First-principles data

When a (110)-cut slab of B1-MgO (Fm-3m) with 10 cationic layers and vacuum on both sides (2×2 supercell, 5 H<sub>2</sub>O adsorbed on each surface per 50 Å² cell) is calculated with LDA on r2SCAN+rVV10 geometries (remark: not checked against measurements), the energy relative to the bulk rock salt (Fm-3m) phase and free H2O at 0 K is -160.6 meV per cation.